Calculated properties

amorphous InGaZnO4, Zn atom (bonded to 4 O; 3.39 Å from the defect) at an O vacancy holding one H (charge -1; as H on metal; the missing O was bonded to 3 In and 1 Zn; nearest metals Zn at 1.5 Å, Zn at 1.7 Å, Zn at 1.8 Å, Zn at 2.4 Å and Zn at 3.2 Å)
functional: r2SCAN
remark: not checked against measurements; a learned potential made the glass; metals trap two of the electrons, and in HSE06 such forms are almost never as stable as charge +1; includes a lasting rearrangement of the glass; without the cell's charged background, about 0.2 eV higher per unit of positive charge; with the core hole its sign may differ
initial-state contribution to the Zn 1s binding energy shift from the average over Zn atoms in the defect-free film: -0.02 eV
Zn 1s binding energy shift without final-state effects, relative to the same atom in the absence of the defect: 0.03 eV

a-InZnO (In:Zn = 1:3), Zn atom (bonded to 4 O; 2.99 Å from the defect) at an O vacancy holding two H (charge +2; as one H on metal and a hydroxyl; the missing O was bonded to 1 In and 3 Zn; nearest metals Zn at 1.9 Å, Zn at 1.9 Å, In at 2.4 Å, Zn at 2.5 Å and Zn at 3.0 Å)
functional: r2SCAN
remark: not checked against measurements; a learned potential made the glass; without the cell's charged background, about 0.2 eV higher per unit of positive charge; with the core hole its sign may differ
initial-state contribution to the Zn 1s binding energy shift from the average over Zn atoms in the defect-free film: 0.01 eV
Zn 1s binding energy shift without final-state effects, relative to the same atom in the absence of the defect: 0.02 eV

a-GaZnO (Ga:Zn = 1:1), Zn atom (bonded to 5 O; 3.43 Å from the defect) at interstitial H (charge -1; as a hydroxyl; nearest metals Ga at 2.2 Å, Ga at 2.4 Å, Zn at 2.4 Å, Zn at 2.6 Å and Zn at 2.7 Å)
functional: r2SCAN
remark: not checked against measurements; a learned potential made the glass; metals trap two of the electrons, and in HSE06 such forms are almost never as stable as charge +1; includes a lasting rearrangement of the glass; without the cell's charged background, about 0.2 eV higher per unit of positive charge; with the core hole its sign may differ
initial-state contribution to the Zn 1s binding energy shift from the average over Zn atoms in the defect-free film: -0.38 eV
Zn 1s binding energy shift without final-state effects, relative to the same atom in the absence of the defect: -0.05 eV

amorphous In-Ga-Zn oxide (In:Ga:Zn = 1:1:4), Zn atom (neighbours O at 1.92, 1.96 and 1.98 Å; H at 1.74 Å; nearest metal Zn at 2.80 Å; 1.74 Å from the defect) at an O vacancy holding one H (charge +1; as H on metal; the missing O was bonded to 4 Zn; nearest metals Zn at 2.0 Å, Zn at 2.0 Å, Zn at 2.0 Å, Zn at 3.0 Å and Zn at 3.4 Å)
functional: r2SCAN
remark: not checked against measurements; a learned potential made the glass; without the cell's charged background, about 0.2 eV higher per unit of positive charge; with the core hole its sign may differ
initial-state contribution to the Zn 1s binding energy shift from the average over Zn atoms in the defect-free film: 0.72 eV
Zn 1s binding energy shift without final-state effects, relative to the same atom in the absence of the defect: 0.80 eV

a-InZnO (In:Zn = 1:2), Zn atom (bonded to 4 O; 2.05 Å from the defect) at an O vacancy holding one H (charge -1; as H on metal; the missing O was bonded to 2 In and 2 Zn; nearest metals Zn at 1.9 Å, Zn at 2.0 Å, In at 2.2 Å, In at 2.4 Å and Zn at 3.3 Å)
functional: r2SCAN
remark: not checked against measurements; a learned potential made the glass; it may ionize in a larger cell; metals trap two of the electrons, and in HSE06 such forms are almost never as stable as charge +1; without the cell's charged background, about 0.2 eV higher per unit of positive charge; with the core hole its sign may differ
initial-state contribution to the Zn 1s binding energy shift from the average over Zn atoms in the defect-free film: 0.29 eV
Zn 1s binding energy shift without final-state effects, relative to the same atom in the absence of the defect: 0.12 eV

a-InZnO (In:Zn = 1:1), Zn atom (bonded to 4 O; 3.30 Å from the defect) at an O vacancy holding one H (charge +1; as H on metal; the missing O was bonded to 1 In and 3 Zn; nearest metals Zn at 1.9 Å, Zn at 2.0 Å, Zn at 2.1 Å, Zn at 2.7 Å and In at 3.0 Å)
functional: r2SCAN
remark: not checked against measurements; a learned potential made the glass; includes a lasting rearrangement of the glass; without the cell's charged background, about 0.2 eV higher per unit of positive charge; with the core hole its sign may differ
initial-state contribution to the Zn 1s binding energy shift from the average over Zn atoms in the defect-free film: 0.14 eV
Zn 1s binding energy shift without final-state effects, relative to the same atom in the absence of the defect: 0.02 eV

In-Ga-Zn oxide (amorphous, 1:3:6 metal atomic ratio), Zn atom (bonded to 4 O; to 5 O without the defect; 2.51 Å from the defect) at an O vacancy holding one H (charge +1; as H on metal; the missing O was bonded to 2 Ga and 2 Zn; nearest metals Ga at 1.8 Å, Ga at 2.3 Å, Zn at 2.3 Å, Zn at 2.5 Å and Zn at 3.2 Å)
functional: r2SCAN
remark: not checked against measurements; a learned potential made the glass; without the cell's charged background, about 0.2 eV higher per unit of positive charge; with the core hole its sign may differ
initial-state contribution to the Zn 1s binding energy shift from the average over Zn atoms in the defect-free film: 0.26 eV
Zn 1s binding energy shift without final-state effects, relative to the same atom in the absence of the defect: 0.44 eV